Computed values

formula & space group & case & theory & remark & base-10 logarithm of the number of vacancies per host atom needed to bind half of the carbon atoms at 100 °C & base-10 logarithm of the number of vacancies per host atom needed to bind half of the carbon atoms at 400 °C & base-10 logarithm of the number of vacancies per host atom needed to bind half of the carbon atoms at 800 °C \\
\hline
Ti2AlN & P63/mmc & C trapped at a vacancy of N & PBEsol on rescaled r2SCAN geometries & not checked against measurements; the lowest interstitial has a host atom off its site, which may take a high barrier to reach; in the undisturbed crystal it would dissolve less, bind to vacancies more strongly and perhaps move faster & -50.3 & -27.8 & -17.4 \\